Calculated properties

With r²SCAN, we obtain for ErNi₄As₂ (space group P4₂/mnm, tetragonal) an interband ε2 (3 eV) of 9.7 and an interband ε2 (5 eV) of 8.5.
With r²SCAN, we obtain for NiIr₃ (space group I4/mmm, tetragonal) an interband ε2 (0.5 eV) of 117, an interband ε2 (0.75 eV) of 92, an interband ε2 (1 eV) of 75, an interband ε2 (1.25 eV) of 74, an interband ε2 (1.5 eV) of 60 and an interband ε2 (2 eV) of 41.
With r²SCAN, we obtain for Nd₃Pt₂ (space group R3̄, rhombohedral) an interband ε2 (3 eV) of 8.6 and an interband ε2 (5 eV) of 7.6.
Calculations on Sr₂AuAl₇ (space group P4mm, tetragonal) with r²SCAN yield an interband ε2 (0.5 eV) of 45, an interband ε2 (0.75 eV) of 40, an interband ε2 (1 eV) of 27, an interband ε2 (1.25 eV) of 23, an interband ε2 (1.5 eV) of 26 and an interband ε2 (2 eV) of 28.